DFT results

GGA-PBEsol gives diffusion of Cu along the coincidence interface between Al(111) and Ti-terminated TiN(111) (lattices matched 13:12 by surface cells, in-plane rotation 16.1°, TiN lattice strained to fit by -1.7% and -1.7%) (remark: the same calculation in r2SCAN missed its lab check; an idealized interface) a Cu_Al–V_Al pair migration barrier along [1̄01] of 0.53 eV, a Cu_Al–V_Al pair migration barrier along [12̄1] of 0.53 eV, an energy barrier for Cu interstitial or interstitialcy migration along [1̄01] of 0.68 eV and an energy barrier for Cu interstitial or interstitialcy migration along [12̄1] of 0.68 eV.